Simulation summary

At the rev-vdW-DF2//r²SCAN+rVV10 level, (1,3-cyclohexadiene)(p-cymene)ruthenium adsorbed on a full inhibitor layer of butanethiol (bound by BuSH → C4H9S* + ½ H2; 5.6 per nm²), less one molecule per cell, on bare TiN(100) (1.78 nm² cell) (remark: not checked against measurements; the reference layer relaxed to a lower form) shows a molecular adsorption energy (negative if bound) of -0.61 eV. According to transition-state theory on r²SCAN+rVV10, MoCl5 adsorbed on a full inhibitor layer of phenol (bound by phenol → C6H5O* + H*; 1.7 per nm²) on a-Si$_3$N$_4$ with an areal density of 4.3 per nm² for NH$_2$ and 4.3 per nm² for NH (at a gas pressure of 10 Pa, in a 1.16 nm² simulation cell) (remark: not checked against measurements; one patch of a glass that a learned potential made; the slab has a lower form; with estimated vibrations) has a log10 of the equilibrium fractional coverage by the intact molecule, ignoring reactions (400 °C) of -3.5.